hybrid DFT (HSE06) run on distorted-rutile NbO2 (I41/a, no. 88), under biaxial strain of +1% in the (001) plane (remark: without LO-TO splitting) finished: maximum zone-center phonon frequency (no LO-TO splitting) = 826 cm^-1
PET-OMat-S (machine-learned potential) run on PdAu2Sn4 (R-3m, no. 166) (remark: without LO-TO splitting) finished: maximum zone-center phonon frequency (no LO-TO splitting) = 169 cm^-1
rVV10 run on C26H26F2N2S3 (P-1) (remark: without LO-TO splitting) finished: maximum zone-center phonon frequency (no LO-TO splitting) = 3132 cm^-1
SevenNet-l3i5 (machine-learned potential) run on Cd5ZnS3Se3 (P3m1, no. 156) (remark: without LO-TO splitting) finished: maximum zone-center phonon frequency (no LO-TO splitting) = 266 cm^-1
DFT (PBEsol) run on Na2Cd2PSb (R3m, no. 160) (remark: without LO-TO splitting) finished: maximum zone-center phonon frequency (no LO-TO splitting) = 262 cm^-1
PET-OMAD-S (machine-learned potential) run on Ba2Zn2Ge (C2/c, no. 15) (remark: doubtful: it relaxed to a cell whose proportions differ from the given one's by over 8%; without LO-TO splitting) finished: maximum zone-center phonon frequency (no LO-TO splitting) = 166 cm^-1
PET-MAD-S 1.6 (machine-learned potential) run on MgHfZrAg (P4mm, no. 99) (remark: without LO-TO splitting) finished: maximum zone-center phonon frequency (no LO-TO splitting) = 217 cm^-1
MACE-MPA-0 (machine-learned potential) run on UPtCu4 (F-43m, no. 216) (remark: without LO-TO splitting) finished: maximum zone-center phonon frequency (no LO-TO splitting) = 280 cm^-1
DFT (r2SCAN) run on Ru2NiSn (P4/mmm, no. 123) (remark: without LO-TO splitting) finished: maximum zone-center phonon frequency (no LO-TO splitting) = 272 cm^-1
DFT (r2SCAN) run on BeHg2SSe2 (Imm2, no. 44) (remark: without LO-TO splitting) finished: maximum zone-center phonon frequency (no LO-TO splitting) = 477 cm^-1
DFT (PBEsol) run on Au8Ag3 (C2/m, no. 12) (remark: without LO-TO splitting) finished: maximum zone-center phonon frequency (no LO-TO splitting) = 156 cm^-1
MEAM (force field) run on FePt5 (C2/m) (remark: without LO-TO splitting) finished: maximum zone-center phonon frequency (no LO-TO splitting) = 204 cm^-1